Calculated properties

With PBEsol, we obtain for TaNb2SbO10 in P4mm a formation enthalpy of -2.28 eV atom⁻¹. Calculations on BaCdAsF in P4/nmm, tetragonal with PET-MAD-S 1.6 (machine-learned potential) yield a formation enthalpy of -2.11 eV atom⁻¹.